Relaxed structures from a DFT study of these cases:
- bis(ethylbenzene)molybdenum adsorbed on a full inhibitor layer of aniline (bound by aniline → C6H6N* + ½ H2; 2.7 per nm²) on bare W(110)
- the reaction Mo(PhEt)2 → C16H19Mo* + H* (by C-H scission; Mo(PhEt)2 = bis(ethylbenzene)molybdenum) at a full inhibitor layer of aniline (bound by aniline → C6H6N* + ½ H2; 2.7 per nm²) on bare W(110)
- bis(ethylbenzene)molybdenum adsorbed on a full inhibitor layer of aniline (bound by aniline → C6H6N* + ½ H2; 2.7 per nm²), less one molecule per cell, on bare W(110)
- the reaction Mo(PhEt)2 → C16H19Mo* + H* (by C-H scission; Mo(PhEt)2 = bis(ethylbenzene)molybdenum) at a full inhibitor layer of aniline (bound by aniline → C6H6N* + ½ H2; 2.7 per nm²), less one molecule per cell, on bare W(110)

They can include metastable forms and reference structures, such as a clean host or a free molecule. Learned potentials proposed many of the starting structures, and made any amorphous part.

A slab (C40H44MoN4W84), relaxed in r2SCAN+rVV10 with the first 42 atoms held:
173
Lattice="12.9382 0 0 -5.9863 11.47 0 0 0 30" pbc="T T F"
W 3.862 0.273 6
W 11.586 0.819 6
W 6.373 1.365 6
W 1.159 1.912 6
W 8.883 2.458 6
W 3.669 3.004 6
W -1.545 3.55 6
W 6.179 4.096 6
W 0.965 4.643 6
W 8.69 5.189 6
W 3.476 5.735 6
W -1.738 6.281 6
W 5.986 6.827 6
W 0.772 7.374 6
W 8.497 7.92 6
W 3.283 8.466 6
W -1.931 9.012 6
W 5.793 9.558 6
W 0.579 10.104 6
W -4.635 10.651 6
W 3.09 11.197 6
W 0 0 8.235
W 7.724 0.546 8.235
W 2.51 1.092 8.235
W 10.235 1.639 8.235
W 5.021 2.185 8.235
W -0.193 2.731 8.235
W 7.531 3.277 8.235
W 2.317 3.823 8.235
W 10.042 4.37 8.235
W 4.828 4.916 8.235
W -0.386 5.462 8.235
W 7.338 6.008 8.235
W 2.124 6.554 8.235
W -3.09 7.101 8.235
W 4.635 7.647 8.235
W -0.579 8.193 8.235
W 7.145 8.739 8.235
W 1.931 9.285 8.235
W -3.283 9.832 8.235
W 4.441 10.378 8.235
W -0.772 10.924 8.235
W 3.871 0.273 10.446
W 0.759 7.403 10.434
W 3.286 8.452 10.443
W 0.589 10.108 10.434
W 3.112 11.17 10.418
W 11.591 0.84 10.456
W 6.351 1.363 10.465
W 1.155 1.916 10.527
W 8.888 2.462 10.479
W 3.638 3.012 10.481
W -1.549 3.553 10.452
W 6.199 4.077 10.461
W 0.964 4.647 10.495
W 8.696 5.185 10.478
W 3.461 5.744 10.485
W -1.753 6.291 10.481
W 5.997 6.818 10.461
W 8.493 7.92 10.495
W -1.935 9.021 10.489
W 5.808 9.553 10.515
W -4.627 10.653 10.505
W 7.851 0.532 12.588
W 10.258 1.712 12.6
W 4.846 4.868 12.636
W -0.386 5.516 12.557
W -0.602 8.245 12.633
W -3.286 9.8 12.648
W 4.405 10.416 12.574
W 2.626 1.068 12.702
W 5.031 2.16 12.655
W -0.172 2.766 12.685
W 7.513 3.28 12.714
W 9.991 4.363 12.668
W 7.304 5.991 12.657
W 2.069 6.567 12.658
W -3.036 7.106 12.725
W 4.62 7.631 12.71
W 7.099 8.732 12.704
W 1.923 9.245 12.675
W -0.691 10.932 12.706
W 12.787 0.007 12.811
W 2.284 3.906 12.858
N 6.294 2.158 14.365
N 2.681 5.568 14.414
N 1.007 3.149 14.464
N -2.949 5.675 14.459
C 6.631 0.759 14.554
C 4.053 5.996 14.586
C -5.125 10.401 14.628
C -3.772 11.062 14.59
C 1.004 1.75 14.696
C 2.459 10.533 14.685
C 8.045 0.476 14.751
C 2.272 1.053 14.822
C 5.012 4.933 14.828
C 5.802 7.723 14.8
C 0.076 9.824 14.766
C -0.374 11.212 14.848
C 6.425 5.305 14.869
H 9.097 5.427 14.879
C 6.837 6.677 14.873
C 4.394 7.38 14.869
C 1.502 9.464 14.857
C -0.245 1.109 14.983
H 7.847 9.382 15.02
H 3.48 10.335 15.034
C 6.643 11.167 15.04
H -0.767 7.114 15.083
H -2.991 10.512 15.125
H 6.053 2.648 15.228
H 0.597 3.706 15.211
H -0.612 9.103 15.21
H 8.659 1.188 15.295
H 11.845 1.716 15.279
H 7.101 4.588 15.33
H 2.141 5.509 15.277
H 6.043 8.659 15.288
H 4.748 0.012 15.447
H 4.66 4.069 15.384
C -1.941 5.36 15.405
H 7.744 6.933 15.41
H 3.691 8.023 15.385
H 2.994 1.462 15.526
H 1.762 8.616 15.483
H 5.781 10.682 15.476
C -0.833 6.182 15.629
H -3.287 8.296 15.946
H 10.005 3.561 16.026
C -2.083 4.213 16.208
C 0.091 5.879 16.631
H 0.901 6.576 16.825
C -3.045 8.132 16.994
H 8.831 6.249 17.101
H 6.413 9.534 17.084
C -1.161 3.912 17.197
H -1.921 9.979 17.214
C -0.061 4.746 17.418
H 5.813 7.091 17.548
C -3.49 6.953 17.644
C -2.251 9.066 17.698
H -1.294 3.021 17.8
H 3.947 8.749 17.823
H -5.075 11.438 17.782
H 8.555 4.234 18.048
C 6.79 9.576 18.096
H 0.651 4.518 18.202
H 3.407 7.106 18.18
C 5.523 7.437 18.546
C 4.068 7.91 18.512
C -5.327 10.662 18.496
H 7.391 5.282 18.861
Mo -4.185 8.74 18.873
C 8.256 4.636 19.018
C -3.142 6.68 18.989
C 6.458 8.528 18.991
C -1.92 8.825 19.053
H 5.617 6.584 19.223
H 3.738 8.241 19.5
H 7.949 3.794 19.641
H -1.337 9.552 19.607
H 10.282 4.755 19.723
C 9.396 5.401 19.677
C -2.364 7.639 19.69
C -4.83 10.707 19.822
H 1.796 0.053 20.136
C 6.986 8.573 20.307
H 9.137 5.638 20.713
H -2.106 7.455 20.727
C 7.804 9.658 20.723
H 6.764 7.767 20.999
H -4.73 9.675 21.729

A slab (C40H44MoN4W84), relaxed in r2SCAN+rVV10 with the first 42 atoms held:
173
Lattice="12.9382 0 0 -5.9863 11.47 0 0 0 30" pbc="T T F"
W 3.862 0.273 6
W 11.586 0.819 6
W 6.373 1.365 6
W 1.159 1.912 6
W 8.883 2.458 6
W 3.669 3.004 6
W -1.545 3.55 6
W 6.179 4.096 6
W 0.965 4.643 6
W 8.69 5.189 6
W 3.476 5.735 6
W -1.738 6.281 6
W 5.986 6.827 6
W 0.772 7.374 6
W 8.497 7.92 6
W 3.283 8.466 6
W -1.931 9.012 6
W 5.793 9.558 6
W 0.579 10.104 6
W -4.635 10.651 6
W 3.09 11.197 6
W 0 0 8.235
W 7.724 0.546 8.235
W 2.51 1.092 8.235
W 10.235 1.639 8.235
W 5.021 2.185 8.235
W -0.193 2.731 8.235
W 7.531 3.277 8.235
W 2.317 3.823 8.235
W 10.042 4.37 8.235
W 4.828 4.916 8.235
W -0.386 5.462 8.235
W 7.338 6.008 8.235
W 2.124 6.554 8.235
W -3.09 7.101 8.235
W 4.635 7.647 8.235
W -0.579 8.193 8.235
W 7.145 8.739 8.235
W 1.931 9.285 8.235
W -3.283 9.832 8.235
W 4.441 10.378 8.235
W -0.772 10.924 8.235
W 3.871 0.273 10.444
W 0.76 7.404 10.434
W 3.288 8.452 10.444
W 0.591 10.108 10.431
W 3.113 11.17 10.42
W 11.591 0.84 10.457
W 6.351 1.363 10.465
W 1.154 1.916 10.526
W 8.888 2.462 10.481
W 3.637 3.013 10.479
W -1.549 3.553 10.453
W 6.199 4.076 10.461
W 0.964 4.647 10.495
W 8.696 5.184 10.481
W 3.461 5.744 10.485
W -1.754 6.291 10.48
W 5.996 6.819 10.461
W 8.494 7.919 10.495
W -1.935 9.022 10.487
W 5.808 9.552 10.515
W -4.627 10.653 10.505
W 7.852 0.533 12.592
W 10.258 1.713 12.602
W 4.845 4.865 12.635
W -0.387 5.516 12.558
W -0.606 8.244 12.628
W -3.285 9.8 12.649
W 4.406 10.415 12.577
W 2.628 1.067 12.697
W 5.03 2.158 12.655
W -0.175 2.768 12.687
W 7.51 3.276 12.717
W 9.989 4.366 12.675
W 7.3 5.992 12.652
W 2.071 6.566 12.658
W -3.031 7.108 12.73
W 4.624 7.63 12.715
W 7.101 8.733 12.702
W 1.927 9.241 12.676
W -0.69 10.934 12.703
W 12.786 0.01 12.811
W 2.279 3.905 12.857
N 6.275 2.131 14.371
N 2.682 5.569 14.411
N 0.999 3.143 14.468
N 9.948 5.69 14.47
C 6.618 0.729 14.551
C 4.057 5.989 14.583
C -5.11 10.393 14.622
C -3.759 11.063 14.586
C 1.001 1.744 14.699
C 0.104 9.781 14.705
C 2.473 10.53 14.681
C 8.036 0.465 14.755
C 2.273 1.054 14.815
C 5.006 4.915 14.821
C 5.819 7.7 14.814
C 1.532 9.444 14.845
C -0.38 11.165 14.833
C 6.422 5.273 14.852
H 9.039 5.465 14.86
C 6.844 6.644 14.867
C 4.409 7.369 14.878
C -0.244 1.094 14.989
H -0.629 6.898 15.012
H 7.871 9.374 15.016
H 3.498 10.347 15.03
C 6.651 11.151 15.036
H -0.58 9.026 15.102
H -2.981 10.526 15.136
H 6.039 2.618 15.237
H 0.588 3.7 15.214
H 8.638 1.184 15.304
H 11.843 1.697 15.29
H 7.094 4.549 15.306
H 2.148 5.493 15.275
H 6.071 8.628 15.315
H 4.648 4.056 15.382
H 7.765 6.883 15.389
H 3.713 8.014 15.4
H 2.999 1.47 15.509
C -2.037 5.343 15.454
H 1.791 8.601 15.48
H 5.804 10.653 15.489
H -1.221 11.397 15.482
C -0.831 6.029 15.631
H -2.854 8.508 16.061
H 9.691 3.727 16.189
C 10.618 4.277 16.328
C 0.049 5.671 16.652
H 0.94 6.271 16.813
C -2.704 8.29 17.117
H -4.77 11.437 17.092
H -0.785 9.302 17.247
C -1.436 3.918 17.331
H 8.34 7.245 17.333
H 6.409 9.586 17.414
C -0.237 4.613 17.505
H 11.544 0.464 17.708
C -3.682 7.553 17.828
C -1.527 8.716 17.777
H 4.262 10.748 17.923
H 3.378 0.836 17.979
H 11.255 3.094 17.992
C -4.498 11.248 18.124
H 0.443 4.344 18.303
C 5.202 11.117 18.34
C 6.249 10.003 18.412
C 2.718 0.272 18.628
H 8.633 4.635 18.64
H 5.885 9.184 19.039
Mo -3.317 9.491 18.964
C -5.373 10.493 18.95
C -1.331 8.397 19.142
C -3.499 7.221 19.196
H 10.984 0.056 19.332
H 7.424 6.637 19.549
C 8.678 4.886 19.702
H -0.439 8.736 19.655
C -2.31 7.647 19.842
C 8.423 6.379 19.913
C 3.086 0.021 19.973
H 9.671 4.607 20.061
H 7.938 4.281 20.23
C -4.994 10.25 20.297
H 4.03 0.387 20.357
C -3.765 10.742 20.807
H -2.163 7.413 20.891
H 7.288 9.671 20.937
H 8.444 6.616 20.981
H -3.486 10.537 21.834

A slab (C40H44MoN4W84), relaxed in r2SCAN+rVV10 with the first 42 atoms held:
173
Lattice="12.9382 0 0 -5.9863 11.47 0 0 0 30" pbc="T T F"
W 3.862 0.273 6
W 11.586 0.819 6
W 6.373 1.365 6
W 1.159 1.912 6
W 8.883 2.458 6
W 3.669 3.004 6
W -1.545 3.55 6
W 6.179 4.096 6
W 0.965 4.643 6
W 8.69 5.189 6
W 3.476 5.735 6
W -1.738 6.281 6
W 5.986 6.827 6
W 0.772 7.374 6
W 8.497 7.92 6
W 3.283 8.466 6
W -1.931 9.012 6
W 5.793 9.558 6
W 0.579 10.104 6
W -4.635 10.651 6
W 3.09 11.197 6
W 0 0 8.235
W 7.724 0.546 8.235
W 2.51 1.092 8.235
W 10.235 1.639 8.235
W 5.021 2.185 8.235
W -0.193 2.731 8.235
W 7.531 3.277 8.235
W 2.317 3.823 8.235
W 10.042 4.37 8.235
W 4.828 4.916 8.235
W -0.386 5.462 8.235
W 7.338 6.008 8.235
W 2.124 6.554 8.235
W -3.09 7.101 8.235
W 4.635 7.647 8.235
W -0.579 8.193 8.235
W 7.145 8.739 8.235
W 1.931 9.285 8.235
W -3.283 9.832 8.235
W 4.441 10.378 8.235
W -0.772 10.924 8.235
W 3.869 0.27 10.442
W 0.761 7.402 10.428
W 3.289 8.453 10.437
W 0.593 10.105 10.433
W 3.124 11.184 10.435
W 11.598 0.837 10.466
W 6.353 1.356 10.455
W 1.151 1.915 10.531
W 8.898 2.476 10.497
W 3.64 3.013 10.482
W -1.561 3.554 10.47
W 6.201 4.077 10.464
W 0.967 4.645 10.484
W 8.688 5.195 10.491
W 3.465 5.743 10.484
W -1.764 6.278 10.475
W 5.992 6.818 10.462
W 8.485 7.918 10.483
W -1.926 9.024 10.468
W 5.805 9.557 10.516
W -4.629 10.653 10.495
W -0.387 5.515 12.54
W 7.837 0.527 12.616
W 10.252 1.695 12.643
W 2.076 6.566 12.635
W -0.594 8.236 12.633
W 1.937 9.243 12.648
W -3.29 9.8 12.63
W 4.414 10.42 12.597
W 2.636 1.048 12.714
W 5.025 2.155 12.654
W -0.154 2.777 12.665
W 7.497 3.224 12.655
W 4.852 4.859 12.652
W 7.262 6.03 12.7
W -3.031 7.16 12.662
W 4.621 7.634 12.717
W 7.098 8.735 12.688
W -0.694 10.921 12.689
W 12.82 0.029 12.834
W 2.27 3.895 12.859
W 10.05 4.355 12.877
H 8.308 4.614 13.646
N 6.203 2.069 14.387
N 2.583 5.583 14.407
N 1.053 3.016 14.454
N -2.922 5.996 14.485
C 6.529 0.66 14.554
C 1.105 1.601 14.65
C 3.952 5.995 14.584
C -5.013 10.282 14.617
C -3.658 10.948 14.593
H 10.309 1.954 14.695
C 0.015 9.715 14.697
C 2.386 10.456 14.712
C 7.94 0.381 14.766
C 2.388 0.941 14.835
C 10.241 3.089 14.754
C 4.866 4.905 14.847
C 5.758 7.662 14.846
C 1.444 9.375 14.828
C -0.46 11.1 14.831
H -0.432 5.09 14.878
C 6.265 5.234 14.891
H 9.09 6.018 14.897
C 6.76 6.579 14.919
C 4.343 7.364 14.891
C -0.12 0.954 15.033
H 7.958 9.244 14.961
H -1.694 3.354 15.108
H -0.665 8.959 15.109
H 3.405 10.279 15.078
H -2.887 10.384 15.123
C 6.775 11.028 15.09
H 2.015 5.63 15.247
H 8.526 1.088 15.325
H 6.002 2.563 15.255
H 0.741 3.525 15.281
H 6.93 4.471 15.273
H 6.033 8.588 15.334
H 12.01 1.553 15.421
H 4.485 4.032 15.367
H 3.648 8.035 15.379
H 1.69 8.506 15.43
C -2.03 6.38 15.503
H 5.926 10.53 15.541
H -1.314 11.342 15.453
H 3.08 1.348 15.568
C -0.738 5.857 15.602
H 7.607 6.768 15.579
H 8.345 2.824 15.82
C 9.31 3.311 15.969
H 9.102 4.377 16.09
H -3.448 7.72 16.403
C -2.456 7.284 16.488
C 0.077 6.192 16.681
H 1.047 5.721 16.805
H 9.541 0.716 16.976
C 9.978 2.835 17.232
H 6.383 3.478 17.226
H 6.35 1.715 17.32
H 4.022 2.637 17.263
C -1.629 7.638 17.544
C 10.056 1.457 17.578
C -0.356 7.086 17.653
H -2.346 4.83 17.822
C 6.114 2.634 17.869
C 10.647 3.775 18.065
C 4.617 2.683 18.179
H -1.982 8.344 18.287
H 0.285 7.338 18.488
C 10.769 1.033 18.729
H 4.359 3.607 18.701
H 4.322 1.845 18.814
H 4.817 11.45 18.983
C 6.956 2.691 19.11
H 7.199 4.844 19.072
C -1.575 3.357 19.212
H 6.943 0.545 19.427
Mo 9.22 2.573 19.371
C 11.422 1.984 19.549
C 7.414 3.934 19.622
C 7.272 1.501 19.821
H -1.09 4.094 19.84
H 11.952 1.662 20.437
C 8.179 3.991 20.814
C 8.025 1.552 21.02
H 8.542 4.944 21.179
H 8.272 0.637 21.544
C 8.483 2.798 21.516
H 9.082 2.836 22.417

A slab (C40H44MoN4W84), relaxed in r2SCAN+rVV10 with the first 42 atoms held:
173
Lattice="12.9382 0 0 -5.9863 11.47 0 0 0 30" pbc="T T F"
W 3.862 0.273 6
W 11.586 0.819 6
W 6.373 1.365 6
W 1.159 1.912 6
W 8.883 2.458 6
W 3.669 3.004 6
W -1.545 3.55 6
W 6.179 4.096 6
W 0.965 4.643 6
W 8.69 5.189 6
W 3.476 5.735 6
W -1.738 6.281 6
W 5.986 6.827 6
W 0.772 7.374 6
W 8.497 7.92 6
W 3.283 8.466 6
W -1.931 9.012 6
W 5.793 9.558 6
W 0.579 10.104 6
W -4.635 10.651 6
W 3.09 11.197 6
W 0 0 8.235
W 7.724 0.546 8.235
W 2.51 1.092 8.235
W 10.235 1.639 8.235
W 5.021 2.185 8.235
W -0.193 2.731 8.235
W 7.531 3.277 8.235
W 2.317 3.823 8.235
W 10.042 4.37 8.235
W 4.828 4.916 8.235
W -0.386 5.462 8.235
W 7.338 6.008 8.235
W 2.124 6.554 8.235
W -3.09 7.101 8.235
W 4.635 7.647 8.235
W -0.579 8.193 8.235
W 7.145 8.739 8.235
W 1.931 9.285 8.235
W -3.283 9.832 8.235
W 4.441 10.378 8.235
W -0.772 10.924 8.235
W 3.869 0.271 10.442
W 0.762 7.403 10.427
W 3.289 8.453 10.438
W 0.594 10.105 10.431
W 3.124 11.184 10.435
W 11.598 0.837 10.466
W 6.353 1.356 10.455
W 1.151 1.915 10.532
W 8.897 2.476 10.498
W 3.64 3.013 10.483
W -1.561 3.553 10.469
W 6.201 4.077 10.465
W 0.967 4.645 10.483
W 8.687 5.195 10.492
W 3.465 5.743 10.484
W -1.764 6.278 10.473
W 5.991 6.818 10.464
W 8.484 7.917 10.482
W -1.926 9.024 10.467
W 5.804 9.556 10.516
W -4.629 10.653 10.495
W -0.387 5.515 12.537
W 7.837 0.528 12.619
W 10.252 1.696 12.644
W 2.076 6.567 12.635
W -0.595 8.233 12.629
W 1.938 9.243 12.648
W -3.289 9.8 12.629
W 4.414 10.419 12.597
W 2.636 1.047 12.716
W 5.026 2.153 12.658
W -0.155 2.778 12.664
W 7.496 3.225 12.656
W 4.852 4.856 12.655
W 7.261 6.029 12.706
W -3.031 7.161 12.66
W 4.622 7.631 12.72
W 7.098 8.736 12.686
W -0.694 10.919 12.685
W 12.82 0.03 12.836
W 2.267 3.896 12.861
W 10.056 4.357 12.872
H 8.31 4.613 13.646
N 6.187 2.056 14.401
N 2.576 5.587 14.409
N 1.049 3.014 14.453
N -2.921 6.002 14.482
C 6.519 0.647 14.551
C 1.103 1.599 14.649
C 3.947 5.993 14.585
C -5.015 10.282 14.617
C -3.66 10.948 14.593
H 10.309 1.952 14.695
C 10.25 3.089 14.747
C 0.021 9.697 14.678
C 2.387 10.454 14.717
C 7.93 0.376 14.77
C 2.388 0.942 14.837
C 5.764 7.646 14.848
C 1.452 9.367 14.825
C -0.466 11.079 14.82
C 4.854 4.896 14.851
H -0.439 5.09 14.904
C 6.254 5.215 14.897
H 9.09 6.028 14.889
C 6.76 6.556 14.924
C 4.347 7.359 14.894
C -0.121 0.952 15.037
H 7.957 9.242 14.955
H -1.689 3.349 15.113
H -0.657 8.935 15.082
H 3.405 10.283 15.085
H -2.889 10.382 15.123
C 6.774 11.026 15.093
H 2.007 5.639 15.249
H 8.507 1.089 15.332
H 5.978 2.543 15.274
H 0.74 3.524 15.28
H 6.911 4.447 15.285
H 6.046 8.571 15.336
H 12.009 1.551 15.427
H 4.465 4.025 15.371
H 3.657 8.034 15.384
H 1.698 8.499 15.428
C -2.033 6.396 15.5
H 5.925 10.525 15.541
H -1.316 11.311 15.453
H 3.077 1.348 15.573
C -0.746 5.864 15.619
H 7.602 6.738 15.592
H 8.333 2.846 15.759
C 9.296 3.33 15.935
H 9.087 4.396 16.036
H -3.443 7.767 16.362
C -2.457 7.324 16.464
C 0.068 6.218 16.691
H 1.035 5.745 16.828
H 9.556 0.74 16.93
H 6.331 1.165 17.12
C 9.903 2.87 17.234
H 0.387 10.225 17.392
C -1.63 7.698 17.513
C 9.977 1.491 17.588
C -0.361 7.14 17.639
H 6.387 3.465 17.794
H -2.524 4.877 17.877
C 6.196 0.774 18.133
C 10.464 3.822 18.128
H 1.875 10.864 18.101
H -1.98 8.424 18.238
C 0.788 10.838 18.201
H 5.11 0.73 18.297
H 0.282 7.412 18.467
C 10.569 1.083 18.81
C 6.777 3.155 18.759
H 10.592 0.031 19.071
C 6.784 1.773 19.096
H 0.546 10.343 19.144
Mo 8.917 2.597 19.261
C 11.042 3.419 19.357
H 7.277 5.178 19.368
C 11.095 2.046 19.701
C 7.285 4.132 19.652
H -1.507 4.167 20.038
C 7.322 1.393 20.354
H 7.354 0.347 20.631
H 11.521 1.737 20.648
C 7.817 3.737 20.902
C 7.839 2.365 21.25
H 8.222 4.478 21.581
H 8.252 2.053 22.202

A slab (C34H38MoN3W84), relaxed in r2SCAN+rVV10 with the first 42 atoms held:
160
Lattice="12.9382 0 0 -5.9863 11.47 0 0 0 27.5" pbc="T T F"
W 3.862 0.273 6
W 11.586 0.819 6
W 6.373 1.365 6
W 1.159 1.912 6
W 8.883 2.458 6
W 3.669 3.004 6
W -1.545 3.55 6
W 6.179 4.096 6
W 0.965 4.643 6
W 8.69 5.189 6
W 3.476 5.735 6
W -1.738 6.281 6
W 5.986 6.827 6
W 0.772 7.374 6
W 8.497 7.92 6
W 3.283 8.466 6
W -1.931 9.012 6
W 5.793 9.558 6
W 0.579 10.104 6
W -4.635 10.651 6
W 3.09 11.197 6
W 0 0 8.235
W 7.724 0.546 8.235
W 2.51 1.092 8.235
W 10.235 1.639 8.235
W 5.021 2.185 8.235
W -0.193 2.731 8.235
W 7.531 3.277 8.235
W 2.317 3.823 8.235
W 10.042 4.37 8.235
W 4.828 4.916 8.235
W -0.386 5.462 8.235
W 7.338 6.008 8.235
W 2.124 6.554 8.235
W -3.09 7.101 8.235
W 4.635 7.647 8.235
W -0.579 8.193 8.235
W 7.145 8.739 8.235
W 1.931 9.285 8.235
W -3.283 9.832 8.235
W 4.441 10.378 8.235
W -0.772 10.924 8.235
W 3.872 0.279 10.442
W 0.752 7.39 10.442
W 3.285 8.447 10.448
W 0.591 10.108 10.43
W 3.115 11.168 10.419
W 11.594 0.833 10.454
W 6.356 1.364 10.465
W 1.154 1.917 10.522
W 8.888 2.465 10.48
W 3.643 3.013 10.484
W -1.546 3.568 10.463
W 6.203 4.082 10.47
W 0.97 4.647 10.492
W 8.695 5.178 10.474
W 3.458 5.744 10.488
W -1.761 6.295 10.466
W 5.998 6.814 10.465
W 8.492 7.913 10.497
W -1.927 9.031 10.472
W 5.81 9.547 10.518
W -4.627 10.653 10.507
W 7.85 0.526 12.589
W 10.269 1.677 12.584
W 4.84 4.867 12.635
W -0.46 5.556 12.608
W -0.59 8.28 12.619
W -3.275 9.836 12.632
W 4.411 10.408 12.584
W 2.631 1.075 12.707
W 5.033 2.165 12.658
W -0.165 2.738 12.652
W 7.52 3.269 12.714
W 10.016 4.339 12.694
W 7.334 5.989 12.688
W 2.047 6.565 12.668
W -3.084 7.145 12.66
W 4.618 7.628 12.711
W 7.098 8.717 12.717
W 1.934 9.25 12.667
W -0.687 10.944 12.712
W 12.793 0 12.838
W 2.263 3.906 12.853
N 6.298 2.16 14.369
N 2.647 5.561 14.421
N 0.968 3.091 14.45
H -0.632 5.554 14.53
C 6.636 0.759 14.557
C -1.832 5.484 14.557
C 4.019 5.986 14.593
C -5.067 10.346 14.63
C -3.723 11.031 14.591
C 8.053 0.484 14.748
C 1.002 1.688 14.678
C 2.472 10.543 14.671
C 2.292 1.027 14.822
C 4.976 4.921 14.821
C 6.388 5.293 14.837
C 5.763 7.712 14.844
C 1.52 9.469 14.845
C 0.091 9.822 14.756
H 11.115 3.308 14.909
C 6.79 6.667 14.872
C 4.361 7.368 14.883
C -0.366 11.21 14.853
C -0.219 1.018 15.032
H -1.879 7.642 15.032
H 7.919 9.312 14.984
H 3.497 10.349 15.016
H -2.933 10.497 15.131
C 6.703 11.082 15.089
H 6.056 2.65 15.231
H 0.525 3.636 15.192
C 10.622 4.23 15.18
H -0.572 9.087 15.218
H 8.664 1.195 15.297
H 7.088 4.579 15.261
H 2.091 5.553 15.273
C -2.33 6.684 15.265
H 6.011 8.639 15.346
H 11.869 1.593 15.377
H 4.628 4.053 15.375
H 7.715 6.899 15.377
H 3.647 8.016 15.375
H 2.988 1.445 15.545
H 1.78 8.625 15.475
H 5.865 10.572 15.545
H -1.216 11.469 15.478
C 9.643 4.203 16.22
C -3.274 6.615 16.325
H 9.299 3.236 16.568
C 9.124 5.385 16.783
H -3.601 7.544 16.787
H 1.454 4.339 16.929
H 1.258 6.829 16.897
Mo -1.506 5.409 16.994
H 7.11 3.483 17.458
C 0.685 4.834 17.515
H 7.218 5.973 17.489
C 0.592 6.235 17.515
C 8.068 5.389 17.862
H -0.153 2.968 18.274
C -0.224 4.05 18.282
C 7.57 4.018 18.293
C -0.417 6.883 18.283
H -0.509 7.962 18.267
H 8.378 3.397 18.683
H 8.453 5.937 18.729
H 6.816 4.117 19.075
C -1.164 4.691 19.142
C -1.244 6.099 19.137
H 10.673 2.924 19.579
H -1.994 6.587 19.752
C 10.914 3.876 20.062
H 9.967 4.397 20.233
H -0.385 3.085 21.245
C -1.325 3.619 21.397
H -1.095 4.56 21.9
H 10.986 3.021 22.061
